Computed values

solid Ca(C9H10BN6)2 (C9H10BN6 has SMILES c1cnn([BH-](n2cccn2)n2cccn2)c1), molecular crystal, space group P21/c, Z = 4 in the primitive cell, hypothetical structure based on the Sr analogue by rev-vdW-DF2 (remark: this method missed its lab check on differences between like compounds; probably too high, as the crystal has no thermal expansion or disorder) -> subl. entropy (298 K, 1 bar) 278 J/(mol K)
the sublimation 1/2 La2(OtBu)2(C5H5)4(s) → LaC14H19O(g), molecular crystal, space group P21/c, 2 formula units per primitive cell, hypothetical packing copied from the Er analogue by rev-vdW-DF2 (remark: this method missed its lab check on differences between like compounds; probably too high, as the crystal has no thermal expansion or disorder; a very soft mode may overstate the entropy and pressure) -> subl. entropy (298 K, 1 bar) 273 J/(mol K)